compound  case  functional  remark  result
β-Ga2O3  substitutional Mn impurity at the Ga site, at the Ga site with 6 O neighbors (average distance 2.00 Å), spin moment 4 μB in the 0 charge state and 5 μB in the -1 charge state  DD-r2SCAN + one-dimensional multiphonon theory with HSE06 coupling  depends on where the coupling is taken; such values missed their lab check badly, and real capture can be far faster  electron capture cross section by direct multiphonon emission at 300 K for the defect in charge state 0 7.8e-16 cm²
Os2Al3-type Ru2Al3(110) / 8 F atoms nm⁻² / Os2Al3-type Ru2Al3(110)  bottom-to-top order, close-packed directions parallel  LDA + Landauer transport  the same calculation in r2SCAN missed its lab check on sharp joins of pure metals; an idealized interface; its magnetic state is unsure; a lower structure may exist  specific resistance 4.05 fΩ m²; average reflection probability R 67.8 %; area-normalised Landauer conductance, G/A 0.1675 ×10¹⁵ S/m²
gas-phase oxygen transfer Ir(acac) + N2O → IrO(acac) + N2  acac: acetylacetonate  ωB97X-D3(BJ)  -  entropy change of the reaction at 298 K and 1 bar 12.4 J/(mol K); zero-point energy correction to the reaction enthalpy -8.7 kJ mol⁻¹
the gas-phase reaction Co(acac)(cod) → Co(cod) + acac  acac: acetylacetonato, cod: 1,5-cyclooctadiene  a collision-limit estimate on ωB97M-V//PBE0-D3(BJ)  not checked against measurements; a ground state's spin is unsure; spin-contaminated  upper limit of log10 k∞ (k∞ in s⁻¹) at 200 °C -27.3; upper limit of log10 k∞ (k∞ in s⁻¹) at 300 °C -19.0; upper limit of log10 k∞ (k∞ in s⁻¹) at 400 °C -13.2
elementary step CH2CHC* + * → CHCHC* + H* on Rh(211)  -  rev-vdW-DF2  this method missed its lab check  activation energy (Ea) relative to the adsorbed reactant state 0.32 eV
magnesium-doped ZrO2, monoclinic P21/c polymorph, 6.25% cation-site substitution, 3.12% of O sites vacant as compensation  on a (001) polar-phase template at +2% epitaxial strain, in its own energetically favored orientation, one Zr30Mg2O62 quasirandom configuration  r2SCAN+rVV10  -  effective number of nearest neighbors of Mg 5.7; mean bond length around Mg 2.115 Å; effective number of nearest neighbors of Zr 6.5; mean bond length around Zr 2.135 Å; effective number of nearest neighbors of O 3.4; mean bond length around O 2.136 Å
a free-standing (100) film of 2 cation layers cut from antipolar orthorhombic (Pbca) HfO2  indexed on a 10.0 × 5.2 × 5.0 Å cell, bare  r2SCAN+rVV10  not checked against measurements  mean Bader charge of the cations in cation layer 1, counted inward from the surface and averaged over the two faces 2.55 e
gas-phase insertion MoH2Cp2 + SiCl2 → MoH(SiHCl2)Cp2  -  ωB97M-V//ωB97X-D3(BJ)  -  Eckart transmission coefficient for the highest-energy transition state at 100 °C 1.1; Eckart transmission coefficient for the highest-energy transition state at 200 °C 1.1; Eckart transmission coefficient for the highest-energy transition state at 300 °C 1; Eckart transmission coefficient for the highest-energy transition state at 400 °C 1
Ni(CH3N(CH3)CH2C(CH3)O)/NiSi2(111) (Si-terminated)  -  rev-vdW-DF2  -  C–O bond distance in the adsorbate 1.49 Å; maximum C–N bond distance in the adsorbate 1.51 Å
native oxide of molybdenum, modeled as amorphous MoO3 with 4.1 OH per nm²  MoO2Cl2 adsorbed on a full inhibitor layer of 3-hexyne (bound by hexyne + H* → C6H11*; 2.7 per nm²), 1.46 nm² supercell  transition-state theory on optB88-vdW//r2SCAN+rVV10  not checked against measurements; one patch of a glass that a learned potential made; with estimated vibrations  Arrhenius Ea for molecular desorption at 400 °C 0.72 eV; log10 of the rate constant for non-dissociative desorption in s⁻¹ at 250 °C 11.1; log10 of the rate constant for non-dissociative desorption in s⁻¹ at 400 °C 12.7
interstitial Ca in amorphous Ta2O5  charge state q = +2, arithmetic mean over cells  HSE06 on r2SCAN geometries  not checked against measurements; a learned potential made the glass  energy barrier to migrate 10 Å from the most stable site 2.57 eV
the gas-phase dissociative ionization e⁻ + Ru(C6H6)2 → Ru(C6H6) + C6H6⁺ + 2 e⁻  -  PBE0-D3(BJ)//ωB97X-D3(BJ)  not checked against measurements  thermochemical reaction threshold ΔE(0 K) 10.96 eV
the aqueous equilibrium [Cd(H2O)7]²⁺ + C2H8N2 ⇌ [Cd(C2H8N2)(H2O)4]²⁺ + 3 H2O  ligand, in any protonation state: ethylenediamine  PBE0-D3(BJ)/SMD//B3LYP-D4 with 12 explicit outer waters  the same calculation in ωB97M-V/SMD missed its lab check; the method's mean absolute error on like measurements is 2.2 log units; a structure keeps a stray imaginary mode  log10 of the stability constant at 25 °C 11.5
gas-phase reaction e + AlHF → AlF + H⁺ + 2e  -  r2SCAN-D4//ωB97X-D3(BJ)  not checked against measurements  thermochemical reaction threshold ΔE(0 K) 15.24 eV
a-WO3 with 4.1 OH/nm² (W native oxide model)  reaction Ru(tmm)(CO)3 → Ru(tmm)(CO)2* + CO (Ru(tmm)(CO)3 = tricarbonyl(trimethylenemethane)ruthenium) at a full inhibitor layer of acetic acid (bound by AcOH + OH* → C2H3O2* + H2O; 3.4 per nm²), less one molecule per cell,, 1.46 nm² periodic slab, gas held at 10 Pa  transition-state theory on HSE06-D3(BJ)//r2SCAN+rVV10  not checked against measurements; from a constrained structure, not a true saddle; one patch of a glass that a learned potential made; the separated products may be too high; with estimated vibrations  log10 of the net rate per site in s⁻¹ at 150 °C, ignoring competing reactions -15.5; log10 of the net rate per site in s⁻¹ at 250 °C, ignoring competing reactions -12.7; log10 of the net rate per site in s⁻¹ at 350 °C, ignoring competing reactions -10.7
the gas-phase protolysis Rh(cod)Cp + N2H4 → Rh(NH2NH)(cod) + CpH  cod: 1,5-cyclooctadiene  ωB97X-D3(BJ)  -  r_Rh–N (new bond in product 1) 1.99 Å; Rh-N Mayer BO (bond formed, product 1) 1.17; charge on Rh in the first product from Hirshfeld population analysis 0.28 e; H-C distance (new bond, second product) 1.11 Å; Mayer bond order of the new H-C bond in the second product 0.92
Al(CH3)* on Al/Sc-terminated Al3Sc(111) precovered with 9.5 C*/nm²  surface cell area 1.16 nm²  rev-vdW-DF2  the surface itself rearranges; the layer rearranges into a higher form than its reference, and a lower one may exist; the layer has a lower arrangement that the search missed; may include a further rebuilding of the surface  ΔWF on adsorption -0.01 eV; maximum harmonic vibrational wavenumber of the adsorbate 3019 1/cm
180° DW on (31-40) in wurtzite-type MgTe  IDB* with kinks 3.5 u.c. apart, migration step = shift of the existing kinks, +3% biaxial strain ⊥ c  r2SCAN+rVV10  -  mean bond distance around Mg atoms in the domain interior 2.824 Å; mean Mg bond length at the domain wall 2.825 Å; average Mg bond length at the saddle point of domain-wall motion 2.822 Å
gaseous MgCpH  name: (cyclopentadienyl)hydridomagnesium  PBE0-D3(BJ)//ωB97X-D3(BJ)  not checked against measurements  vertical ionisation energy (VIE) 8.94 eV; ionization energy (adiabatic) 8.49 eV
sinoite (Si2N2O)  substitutional F impurity at the O site, charge +1, Cs symmetry, atom: the defect's F, with 2 Si as neighbours  DFT-r2SCAN  -  ∠(Si–F–Si) 153 °
Si in place of one Rh atom 4.3 Å below the Al/Rh-terminated RhAl(110) surface  -  BEEF-vdW on rescaled rev-vdW-DF2 geometries  the same calculation in rev-vdW-DF2 missed its lab check on pure metals  Si-for-Rh substitution energy vs. solid silicon and rhodium 3.47 eV
monoclinic ZrO2  substitutional Te impurity at the O site, at the O site with 3 Zr neighbors (average distance 2.09 Å), spin moment 0 μB in the 0 charge state and 1 μB in the -1 charge state  DD-r2SCAN  from an extrapolated curve; such barriers missed their lab check, and real ones can be far lower  height of the crossing point above the initial-state minimum in the configuration coordinate diagram, electron capture at q = 0 0.00 eV; Marcus barrier for conduction-band electron capture by the 0 charge state 0.01 eV
the gas-phase abstraction Zn(C2H5)2 + OH → Zn(CH3CH)(C2H5) + H2O  -  ωB97M-V//ωB97X-D3(BJ)  -  enthalpy change of the reaction at 298 K -93.4 kJ mol⁻¹; free enthalpy of reaction ΔrG at 100 °C and 1 bar -101.6 kJ mol⁻¹; free enthalpy of reaction ΔrG at 200 °C and 1 bar -103.7 kJ mol⁻¹; free enthalpy of reaction ΔrG at 300 °C and 1 bar -105.9 kJ mol⁻¹; free enthalpy of reaction ΔrG at 400 °C and 1 bar -108.0 kJ mol⁻¹
β-Si3N4(0001) surface terminated with 6.0 OH nm⁻² and 6.0 NH nm⁻²  reaction O-H* + HfCp(OMe)3 → O-Hf(OMe)3* + CpH (HfCp(OMe)3 = (cyclopentadienyl)trimethoxohafnium), 1.50 nm² periodic slab, gas held at 10 Pa  transition-state theory on HSE06-D3(BJ)//r2SCAN+rVV10  r2SCAN+rVV10 missed its lab check on sticking probabilities; a higher saddle may lie on the way; the slab has a lower form; with estimated vibrations  log10 of the net rate per site in s⁻¹ at 150 °C, ignoring competing reactions -3.8; log10 of the net rate per site in s⁻¹ at 250 °C, ignoring competing reactions -4.0; log10 of the net rate per site in s⁻¹ at 350 °C, ignoring competing reactions -4.1; log10 of the net rate per site in s⁻¹ at 450 °C, ignoring competing reactions -4.2